HCl-modified hydroxylated m-HfO<sub>2</sub>(-111) (2.3 terminal + 2.3 bridging OH/nm², plus 0.8 HCl/nm²), recoil ejection of H2O from the surface, surface-normal impulse toward the vacuum on all of H<sub>2</sub>O, linked to the slab by 1 O–Hf bond, its O located 0.59 Å below the uppermost atom, 1.31 nm² cell at 0 K by r2SCAN (remark: not checked against measurements) → frozen-atom removal energy (to take neutral H2O far away with every atom frozen) 1.82 eV